According to r2SCAN+rVV10, RhSbTeO6 in P31c has a mass density of 6.87 g/cm^3, an energy above the convex hull of competing phases of 114 meV/atom and a cohesive energy of the solid of 4.30 eV/atom.
At the r2SCAN level, Ba3V4Ag3 in C2/m (no spin) shows a cell volume per atom of 27.0 Å^3/atom.
According to r2SCAN+U, monoclinic NaMo2O4 in C2/c has a mass density of 5.02 g/cm^3 and an energy above the convex hull of competing phases of 44 meV/atom.
According to the RPA on formation and cohesion (on r2SCAN's orbitals), icosahedral boron arsenide (B6As) (remark: from grey As) has a RPA formation energy of -0.22 eV/atom.
According to r2SCAN, Ni2VGe in P63/mmc has a mass density of 8.00 g/cm^3, an energy above the convex hull of competing phases of 81 meV/atom, a cohesive energy of the solid of 4.72 eV/atom and an electronic density of states at the Fermi level N(E_F) of 0.49 per eV per atom.
At the r2SCAN+U level, NaCoTaO4 in P1 shows a mass density of 6.77 g/cm^3.
According to r2SCAN, MgZn3Se4 in I-42m has a magnetic moment of 0.00 μ_B/atom.
According to r2SCAN+rVV10, monoclinic HgZn2In4Se9 in C2 has an E_f of -0.67 eV/atom.